r2SCAN ΔSCF on r2SCAN+rVV10 geometries gives a surface Hf atom (bonded to 6 O; 0.8 Å below the adsorbate-free surface's top heavy atom) beside intact adsorbed Si2H6 on HfO₂(001) (monoclinic, clean surface) (adsorption density 0.95 nm⁻²) (remark: its lab check passed, but had no case like this; the surface is metastable, as it has a lower form; its calibration, in a metal, may not carry over; at best metastable, as a reacted form is lower; a bond of the surface opens; less sure for a transition metal in a compound) a Hf 4f7/2 binding energy (referenced to the vacuum level of the adsorbate-free surface, calibrated to one measured line) of 22.20 eV.